Calculated properties

formula, symmetry, system, functional, remark, result
wurtzite MgO, P63mc, +1.5% biaxial strain in the (11-20) plane, vdW-DF, -, total energy per atom referenced to zero strain 3.030 meV atom⁻¹; avg. in-plane stress (+ = tension) 2.587 GPa
trigonal CsAu₃Se₂, P3̄m1, "biaxial ε_∥ = -0.75%, (101̄0) plane", DFT-PBEsol, -, total energy per atom referenced to zero strain 0.155 meV atom⁻¹; avg. in-plane stress (+ = tension) -0.119 GPa
CoNi3Si8, Pmmm, "+1.5% biaxial strain in the (001) plane, other dimensions held", DFT (r2SCAN), -, total energy per atom referenced to zero strain 7.088 meV atom⁻¹; avg. in-plane stress (+ = tension) 5.870 GPa
h-boron nitride, -, "biaxial ε_∥ = +0.75%, (0001) plane", DFT (LDA), -, total energy per atom referenced to zero strain 3.360 meV atom⁻¹; avg. in-plane stress (+ = tension) 8.025 GPa
rhombohedral CoAl (cobalt aluminide), R3̄m, +1.5% uniaxial deformation along [112̄0], SevenNet-0 (machine-learned potential), -, "total energy per atom referenced to zero strain 0.602 meV atom⁻¹; uniaxial stress (+ tensile, − compressive) 0.848 GPa"
CoB, Pnma, -1.6% biaxial strain in the (001) plane, DFT (LDA), -, total energy per atom referenced to zero strain 6.875 meV atom⁻¹; avg. in-plane stress (+ = tension) -9.545 GPa
trigonal W₂Mo₂Se₅Te₃, P3m1, +2.4% [112̄0]/[11̄00] shear strain, PBE+D3(BJ), -, total energy per atom referenced to zero strain 2.673 meV atom⁻¹; τ_shear 1.666 GPa
trigonal TiNbAlC, P3̄m1, +1.2% uniaxial deformation along [11̄00], DFT-PBE, -, "total energy per atom referenced to zero strain 1.689 meV atom⁻¹; uniaxial stress (+ tensile, − compressive) 3.218 GPa"
CaSn₃O₄, -, "ultrathin sheet, in-plane ε_xx = ε_yy = +1%", PET-MAD-S 1.6+D3(BJ) (machine-learned potential), -, total energy per atom referenced to zero strain 1.447 meV atom⁻¹; mean in-plane 2D stress (positive = tensile) 0.615 N/m
In2B2P3As, Pmm2, -0.75% biaxial strain in the (100) plane, DFT-PBEsol, -, total energy per atom referenced to zero strain 1.211 meV atom⁻¹; avg. in-plane stress (+ = tension) -1.504 GPa
cubic NiSi₂ (nickel disilicide), Fm3̄m, "[001] axis strained by -4.5%, remaining dimensions unchanged", GFN1-xTB (tight binding), -, "total energy per atom referenced to zero strain 11.90 meV atom⁻¹; uniaxial stress (+ tensile, − compressive) -5.988 GPa"
SnSSe, P2/m, "+3% uniaxial strain along [001], other dimensions held", r2SCAN+D3(BJ)-ATM, -, "total energy per atom referenced to zero strain 7.934 meV atom⁻¹; uniaxial stress (+ tensile, − compressive) 3.290 GPa"
GaAlNP, Pmc21, +0.75% biaxial strain in the (001) plane, SevenNet-l3i5 (machine-learned potential), -, total energy per atom referenced to zero strain 0.742 meV atom⁻¹; avg. in-plane stress (+ = tension) 1.029 GPa
orthorhombic PtCu₄, Immm, "biaxial ε_∥ = +0.8%, (001) plane", EAM (force field), doubtful: it relaxed to a cell whose proportions differ from the given one's by over 8%, total energy per atom referenced to zero strain 1.143 meV atom⁻¹; avg. in-plane stress (+ = tension) 1.902 GPa
rhombohedral GeBiSbTe₄, R3m, "biaxial ε_∥ = +1%, (0001) plane", MACE-MPA-0 (machine-learned potential), -, total energy per atom referenced to zero strain 0.811 meV atom⁻¹; avg. in-plane stress (+ = tension) 0.409 GPa
trigonal CdZnSe₂, P3m1, +1.5% [11̄00]/[0001] shear strain, CHGNet 0.3.0 (machine-learned potential), -, total energy per atom referenced to zero strain -0.027 meV atom⁻¹; τ_shear 0.006 GPa
Na3Ag2Cl5, C2/m, "+1.5% uniaxial strain along [001], other dimensions held", DFT-PBE, -, "total energy per atom referenced to zero strain 0.235 meV atom⁻¹; uniaxial stress (+ tensile, − compressive) 0.643 GPa"
trigonal Sn₂GeSi, P3m1, "biaxial ε_∥ = +0.75%, (0001) plane", DFT-PBEsol, -, total energy per atom referenced to zero strain 1.192 meV atom⁻¹; avg. in-plane stress (+ = tension) 0.944 GPa
SiS2, P21/c, +0.5% biaxial strain in the (100) plane, revPBE+D3(BJ), -, total energy per atom referenced to zero strain 0.303 meV atom⁻¹; avg. in-plane stress (+ = tension) 0.458 GPa
Bi2AsSb3Se4Te5, -, "sheet, +2.4% uniaxial strain along a shortest lattice vector, other dimensions held", DFT (LDA), -, total energy per atom referenced to zero strain 3.652 meV atom⁻¹; uniaxial stress as force per unit width (positive for tension) 1.645 N/m
monoclinic Ti₂GeSi₃, C2, +1.5% [100]/[010] shear strain, SevenNet-0 (machine-learned potential), -, total energy per atom referenced to zero strain 0.533 meV atom⁻¹; τ_shear 0.778 GPa
spinel cadmium gallate, Fd3̄m, -1% uniaxial deformation along [110], PET-MAD-S 1.6 (machine-learned potential), -, "total energy per atom referenced to zero strain 0.613 meV atom⁻¹; uniaxial stress (+ tensile, − compressive) -1.652 GPa"
ScAlO3 perovskite, Pnma, "+1.5% biaxial strain in the (010) plane, other dimensions held", PET-OMat-S (machine-learned potential), -, total energy per atom referenced to zero strain 6.767 meV atom⁻¹; avg. in-plane stress (+ = tension) 7.253 GPa
orthorhombic MnFe₄Co₂, Fmm2, "(001)-plane biaxial strain: +1.6%, cell clamped out of plane", MACE-MPA-0 (machine-learned potential), -, total energy per atom referenced to zero strain 7.616 meV atom⁻¹; avg. in-plane stress (+ = tension) 6.420 GPa